Q: What does DFT-r2SCAN give for AsLiRuTi (F$\bar{4}$3m, no. 216)?
A: The heat of formation is -0.68 eV/atom.

Task: estimate the PET-OMAD-S (machine-learned potential) result for InLiO$_{2}$ (P3m1, no. 156).
Answer: lowest zone-center optical phonon frequency (negative if imaginary) 198.4 cm⁻¹, mean phonon thermal conductivity κ$_{ph}$ at a temperature of 300 K 7.772 W/m·K, κ$_{L}$ perpendicular to c at room temperature 8.026 W/m·K, κ$_{L}$ along the c axis at room temperature 7.263 W/m·K and average κ$_{L}$ at room temperature (isotopically pure) 7.792 W/m·K

Q: What does DD-RSH-CAM give for K4Cu4SeS3 (Imm2) (-2.4% biaxial strain in the (010) plane)?
A: The computed band gap E$_{g}$ is 1.97 eV.

Q: What does MACE-MPA-0 (machine-learned potential) give for AgLu$_{2}$Pd (P4/mmm, no. 123)?
A: The bulk modulus B is 79 GPa.

Q: What does DFT-PBEsol give for Co$_{3}$Ga$_{2}$Ge (Cmmm, no. 65) (+3.6% shear, axes [100] and [001]) (remark: without LO-TO splitting)?
A: The highest Γ-point phonon frequency is 274 cm⁻¹.

Q: What does DFT-PBEsol give for CsRbH2I4 (I422)?
A: The C$_{13}$ is 6.19 GPa, the C$_{33}$ is 11.26 GPa, the C$_{44}$ is 3.98 GPa, the isotropic Poisson ratio (VRH) is 0.293, the aggregate compressional wave velocity V$_{P}$ is 1.986 km/s and the aggregate shear-wave velocity V$_{S}$ is 1.074 km/s.

Task: estimate the DFT-r2SCAN result for Hg$_{4}$SeTe$_{3}$ (R$\bar{3}$m, no. 166) (remark: doubtful).
Answer: DOS near E$_{F}$ (about ±0.2 eV) 0.532 states/eV per atom

Task: estimate the optB88-vdW result for La$_{2}$Sb (P4/nmm, no. 129).
Answer: DOS near E$_{F}$ (about ±0.2 eV) 1.174 states/eV per atom